We ran HSE06 hybrid DFT on the P_{S} defect (next to 3 Cu and 1 Ge) in copper germanium sulfide [Imm2] (site fraction 1/15) and found that its substitution energy E_sub is 1.56 eV.
We ran MACE-MPA-0 (machine-learned potential) on S substituting for Se (site 3 of 7) in Nb2W2Se7Te [P1] (1 in 14) (remark: doubtful: it includes the strain energy of another functional's geometry) and found that its substitution energy E_sub is -0.24 eV.